Computed values

formula, space group, method, average volume per atom [Å³/atom]
FeW7Ni2, Amm2, EAM (force field), 15
In2AlP2Sb, Imm2, MACE-MPA-0 (machine-learned potential), 27